| Formula | Case | Theory | Remark | Result |
|---|---|---|---|---|
| bare Pt(111) | ordered monolayer of the alcohol C18H38O (R-OH → RO* + ½ H2, R = octadecyl) | r2SCAN+rVV10 on rev-vdW-DF2 geometries | not checked against measurements; a small difference, which magnifies errors | reaction energy ΔE<sub>r</sub> per molecule inserted into the monolayer (from 3.75 to 4.28 molecules/nm², negative if downhill) -0.4 eV; reaction energy ΔE<sub>r</sub> per molecule inserted into the monolayer (from 4.28 to 5.00 molecules/nm², negative if downhill) -1.1 eV |
| unmodified nickel (111) | ordered monolayer of the alkyne C8H6 (R-C≡CH → RCC* + ½ H2, R = phenyl) | BEEF-vdW on rev-vdW-DF2 geometries | not checked against measurements; a small difference, which magnifies errors | reaction energy ΔE<sub>r</sub> per molecule inserted into the monolayer (from 3.21 to 3.85 molecules/nm², negative if downhill) -1.8 eV; reaction energy ΔE<sub>r</sub> per molecule inserted into the monolayer (from 3.85 to 4.81 molecules/nm², negative if downhill) -0.7 eV |
| pristine (110) surface of rutile TiO<sub>2</sub> | ordered monolayer of the thiol C6HF5S (R-SH → RS* + H*, R = pentafluorophenyl, H* on a surface anion) | BEEF-vdW on rev-vdW-DF2 geometries | not checked against measurements; sensitive to the slab's thickness; a small difference, which magnifies errors; at one density or more, not every molecule is bonded to the surface; at one density or more, protons moved, so the layer isn't quite the equation's product | reaction energy ΔE<sub>r</sub> per molecule inserted into the monolayer (from 2.61 to 3.49 molecules/nm², negative if downhill) -0.8 eV |
| bare tetragonal SrTiO3(001), TiO2-ended | ordered monolayer of the alcohol C8H18O (R-OH → RO* + H*, R = octyl, H* on a surface anion) | r2SCAN+rVV10 on rev-vdW-DF2 geometries | not checked against measurements; a small difference, which magnifies errors | reaction energy ΔE<sub>r</sub> per molecule inserted into the monolayer (from 3.30 to 4.95 molecules/nm², negative if downhill) -1.8 eV |
| bare GaN(10-10) | ordered monolayer of the carboxylic acid C12H22O2 (R-COOH → RCOO* + H*, R = undec-10-enyl, H* on a surface anion) | rev-vdW-DF2 | not checked against measurements; a small difference, which magnifies errors | reaction energy ΔE<sub>r</sub> per molecule inserted into the monolayer (from 2.43 to 3.04 molecules/nm², negative if downhill) -4.5 eV; reaction energy ΔE<sub>r</sub> per molecule inserted into the monolayer (from 3.04 to 4.06 molecules/nm², negative if downhill) -2.8 eV |
| bare AlN(10-10) | ordered monolayer of the phosphonic acid C11H26NO3P (R-PO(OH)2 → RPO3H* + H*, R = 11-aminoundecyl, H* on a surface anion) | rev-vdW-DF2 | not checked against measurements; a small difference, which magnifies errors; at one density or more, protons moved, so the layer isn't quite the equation's product | reaction energy ΔE<sub>r</sub> per molecule inserted into the monolayer (from 2.59 to 3.24 molecules/nm², negative if downhill) -7.7 eV |
| unmodified gold (111) | ordered monolayer of the phosphonic acid C6H2F5O3P (R-PO(OH)2 → RPO3H* + ½ H2, R = pentafluorophenyl) | r2SCAN+rVV10 on rev-vdW-DF2 geometries | not checked against measurements; without the herringbone reconstruction; a small difference, which magnifies errors | reaction energy ΔE<sub>r</sub> per molecule inserted into the monolayer (from 2.75 to 3.43 molecules/nm², negative if downhill) -1.5 eV; reaction energy ΔE<sub>r</sub> per molecule inserted into the monolayer (from 3.43 to 3.92 molecules/nm², negative if downhill) -1.6 eV |
| clean MgO(100) surface | ordered monolayer of the phosphonic acid C4H11O3P (R-PO(OH)2 → RPO3H* + H*, R = butyl, H* on a surface anion) | BEEF-vdW on rev-vdW-DF2 geometries | not checked against measurements; a small difference, which magnifies errors; at one density or more, protons moved, so the layer isn't quite the equation's product; at one density or more, the molecules pull a cation off the surface, and may etch it | reaction energy ΔE<sub>r</sub> per molecule inserted into the monolayer (from 3.79 to 4.55 molecules/nm², negative if downhill) -4.6 eV |
| clean RuO<sub>2</sub>(110) surface | ordered monolayer of the sulfonic acid C4H10O3S (R-SO3H → RSO3* + H*, R = butyl, H* on a surface anion) | rev-vdW-DF2 | not checked against measurements; r2SCAN+rVV10's magnetism here may be an artefact; a small difference, which magnifies errors; at one density or more, not every molecule is bonded to the surface; at one density or more, without spin, though the layer may be magnetic | reaction energy ΔE<sub>r</sub> per molecule inserted into the monolayer (from 3.40 to 5.10 molecules/nm², negative if downhill) -0.7 eV |
| clean hexagonal La<sub>2</sub>O<sub>3</sub>(0001) | ordered monolayer of the thiol C8H18S (R-SH → RS* + H*, R = octyl, H* on a surface anion) | optB88-vdW on rev-vdW-DF2 geometries | not checked against measurements; a small difference, which magnifies errors; at one density or more, includes a rearrangement of the surface | reaction energy ΔE<sub>r</sub> per molecule inserted into the monolayer (from 2.99 to 3.74 molecules/nm², negative if downhill) -3.5 eV; reaction energy ΔE<sub>r</sub> per molecule inserted into the monolayer (from 3.74 to 4.99 molecules/nm², negative if downhill) 0.0 eV |
| unmodified aluminum (111) | ordered monolayer of the amine C8H19N (R-NH2 → RNH2*, R = octyl) | r2SCAN+rVV10 on rev-vdW-DF2 geometries | not checked against measurements; a thicker slab binds a little more weakly; a small difference, which magnifies errors | reaction energy ΔE<sub>r</sub> per molecule inserted into the monolayer (from 3.63 to 4.15 molecules/nm², negative if downhill) -0.9 eV; reaction energy ΔE<sub>r</sub> per molecule inserted into the monolayer (from 4.15 to 4.84 molecules/nm², negative if downhill) -0.8 eV |
| clean RuAl(110) surface | ordered monolayer of the phosphonic acid C6H7O3P (R-PO(OH)2 → RPO3* + H2, R = phenyl) | BEEF-vdW on rev-vdW-DF2 geometries | not checked against measurements; r2SCAN+rVV10's magnetism here may be an artefact; a small difference, which magnifies errors; at one density or more, the molecules pull a cation off the surface, and may etch it | reaction energy ΔE<sub>r</sub> per molecule inserted into the monolayer (from 3.19 to 3.99 molecules/nm², negative if downhill) 0.4 eV |
| bare β-Ga2O3(010) | ordered monolayer of the sulfonic acid C18H38O3S (R-SO3H → RSO3* + H*, R = octadecyl, H* on a surface anion) | BEEF-vdW on rev-vdW-DF2 geometries | not checked against measurements; the uncoated surface has a lower, rebuilt form; a small difference, which magnifies errors | reaction energy ΔE<sub>r</sub> per molecule inserted into the monolayer (from 1.46 to 2.91 molecules/nm², negative if downhill) -3.3 eV; reaction energy ΔE<sub>r</sub> per molecule inserted into the monolayer (from 2.91 to 4.37 molecules/nm², negative if downhill) -2.9 eV |
| bare Rh(111) | ordered monolayer of the alkyne C20H38 (R-C≡CH → RCC* + ½ H2, R = octadecyl) | optB88-vdW on rev-vdW-DF2 geometries | not checked against measurements; a small difference, which magnifies errors | reaction energy ΔE<sub>r</sub> per molecule inserted into the monolayer (from 4.02 to 4.60 molecules/nm², negative if downhill) -3.8 eV; reaction energy ΔE<sub>r</sub> per molecule inserted into the monolayer (from 4.60 to 5.36 molecules/nm², negative if downhill) -3.0 eV |
| clean TiC(100) surface | ordered monolayer of the carboxylic acid C9H18O2 (R-COOH → RCOO* + ½ H2, R = octyl) | optB88-vdW on rev-vdW-DF2 geometries | not checked against measurements; a small difference, which magnifies errors | reaction energy ΔE<sub>r</sub> per molecule inserted into the monolayer (from 3.57 to 4.29 molecules/nm², negative if downhill) -2.1 eV; reaction energy ΔE<sub>r</sub> per molecule inserted into the monolayer (from 4.29 to 5.36 molecules/nm², negative if downhill) -1.7 eV |
| 4H-SiC(0001), with one OH on each top Si atom | ordered monolayer of the silanetriol C7H10O3Si (O-H* + R-Si(OH)3 → O-Si(OH)2R* + H2O, R = benzyl) | BEEF-vdW on rev-vdW-DF2 geometries | not checked against measurements; on the hexagonally stacked one of this polytype's two terraces; the silanes aren't cross-linked; a small difference, which magnifies errors | reaction energy ΔE<sub>r</sub> per molecule inserted into the monolayer (from 3.49 to 4.07 molecules/nm², negative if downhill) 0.7 eV; reaction energy ΔE<sub>r</sub> per molecule inserted into the monolayer (from 4.07 to 4.88 molecules/nm², negative if downhill) 5.8 eV |